Simulation summary

[r2SCAN] InGaSn (Fmmm): mean Bader charge (In) = 0.16 e, mean Bader charge (Ga) = -0.18 e, mean Bader charge (Sn) = 0.03 e
[r2SCAN] Sr2Zn7In (P-4m2): mean Bader charge (Sr) = 1.37 e, mean Bader charge (Zn) = -0.36 e, mean Bader charge (In) = -0.22 e